Within scalar-relativistic r2SCAN, a pair of neutral Ar and Fe atoms in vacuum (lowest of the calculated electronic states) is found to have a highest occupied orbital eigenvalue ε_H at 0.5 Å of -4.72 eV, a highest occupied orbital eigenvalue ε_H at 0.6 Å of -5.48 eV, a highest occupied orbital eigenvalue ε_H at 0.7 Å of -6.33 eV, a highest occupied orbital eigenvalue ε_H at 0.8 Å of -5.95 eV, a highest occupied orbital eigenvalue ε_H at 0.9 Å of -5.49 eV and a highest occupied orbital eigenvalue ε_H at 1 Å of -5.17 eV.